First-principles data

- Ba2SnS3 in C2/c: r2SCAN density 4.394 g/cm³, mean distance to the nearest neighbour 2.923 Å, lattice constant a 13.89 Å, lattice constant b 6.365 Å, lattice constant c 8.822 Å, β of the conventional cell 108.5 °
- Sc2ZrIn in Pmm2: PBEsol volume 22.3 Å³ per atom
- ZrTi2CuCd2 in I4/mmm: MACE-MPA-0 (machine-learned potential) lowest optical phonon at the zone centre (negative if imaginary) 55.00 cm⁻¹
- Ag8SF6 in R-3: SG4 elastic constant C44 10.05 GPa, Poisson's ratio (Hill average) 0.455, longitudinal speed of sound in a polycrystal 3.344 km/s, transverse speed of sound in a polycrystal 0.963 km/s, elastic Debye temperature 130.8 K
- Sn3HfO8 in C2/m, on the lattice of Sn3GeO8: HSE06 calculated band gap 4.68 eV
- rhombohedral InSe, +3% [1-100]/[0001] shear strain: PET-OMAD-S+D3(BJ) (machine-learned potential) (remark: without LO-TO splitting) highest zone-center phonon 228 cm⁻¹; vs lab value: unstrained InSe (γ (3R), R3m): highest zone-centre phonon = 225 cm⁻¹ (single crystal, A1 nonpolar mode, Raman scattering)
- Sc2HfTe4 in Cmmm: PBEsol volume 26.7 Å³ per atom
- HfSi2GeO8 in Cmm2: LDA (remark: doubtful: it includes the strain energy of another functional's geometry) formation energy -2.97 eV per atom